According to r2SCAN, a free-standing 0.56 nm diameter [111] nanowire of OsSi (Pm-3m) (10 atoms per repeat, as Os5Si5) (remark: not checked against measurements; partly reconstructed from the ideal cut; magnetic here, unlike the bulk, perhaps spuriously) has an energy per atom relative to the bulk crystal at 0 K of 1.482 eV/atom and an effective surface energy γ_eff at 0 K (excess energy per nominal area) of 2.63 J/m2.